{"compound": "MgCdZn2Se4", "space_group": "#121", "method": "r2SCAN+rVV10", "theoretical density [g/cc]": 4.90, "energy relative to competing phases [meV/atom]": 22, "atomization energy per atom [eV/atom]": 3.11}
{"compound": "Hf5Bi4", "space_group": "#87", "method": "r2SCAN+rVV10", "theoretical density [g/cc]": 12.38, "energy relative to competing phases [meV/atom]": 37, "atomization energy per atom [eV/atom]": 5.08, "DOS(E_F) [per eV per atom]": 0.76}
{"compound": "Ni3Cu", "space_group": "#139", "method": "DFT (r2SCAN)", "theoretical density [g/cc]": 9.31, "energy relative to competing phases [meV/atom]": 41, "atomization energy per atom [eV/atom]": 4.41, "DOS(E_F) [per eV per atom]": 0.83}
{"compound": "corundum (alumina)", "experiment": "density 3.99 g/cm³ (corundum, ruby), cohesive energy 6.326 eV per atom (α, 0 K, from formation enthalpies)", "method": "DFT (r2SCAN)", "theoretical density [g/cc]": 3.99, "energy relative to competing phases [meV/atom]": -314, "atomization energy per atom [eV/atom]": 6.45}